Simulation summary

With DFT-r2SCAN, we obtain for tetragonal Al2Ir2Sc (P4/mbm) a resistivity × MFP, worst axis of 14.0 ×10⁻¹⁶ Ω m² and a current spin polarization of 3 %.
Calculations on tetragonal BCa3N3 (P4/mmm) with DFT-r2SCAN yield an electron band mass of 0.42 m_0.
Calculations on cubic CaCl6Cs2Hg (Fm-3m) with r²SCAN+rVV10 shifted to the HSE06 gap yield a static refractive index n(0) of 1.75, an optical dielectric constant of 3.07, a real part of the complex refractive index at 589 nm of 1.78, a constringence of 34, an energy at which direct absorption first reaches 1 per micrometre of 4.42 eV and a calculated offset of the absorption onset above the band gap of 0.37 eV.
Calculations on ZnV4(PO4)6 (P-1) with r²SCAN+U shifted to the HSE06 gap yield a static refractive index n(0) of 1.95, an optical dielectric constant of 3.82, a real part of the complex refractive index at 589 nm of 2.05, an optical birefringence (λ → ∞) of 0.158, an optical anisotropy Δn (589 nm) of 0.207 and a constringence of 10.
With DFT-r2SCAN, we obtain for monoclinic C5Ca4CuNi2 (C2/m) a density of states at the Fermi level of 0.18 per eV per atom.
With r²SCAN+rVV10, we obtain for monoclinic Cr2Rb2S6U (C2/m) an electron band mass of 1.10 m_0.
With r²SCAN+rVV10, we obtain for CuMg2GeSe4 (I-42m) a Cu 3d orbital occupancy per atom of 9.8, a barycentre of the filled part of the Cu 3d band referenced to the Fermi energy of -2.24 eV, a Ge 4s orbital occupancy per atom of 1.7, a barycentre of the filled part of the Ge 4s band referenced to the Fermi energy of -8.31 eV, a Ge 4p orbital occupancy per atom of 2.0 and a Se 4p orbital occupancy per atom of 5.0.
Calculations on ZrNiSb (P-6m2) with DFT-r2SCAN yield a perceptual lightness L* of 74, a redness (a*) of -4, a colour coordinate b* of 5 and a C* of 6.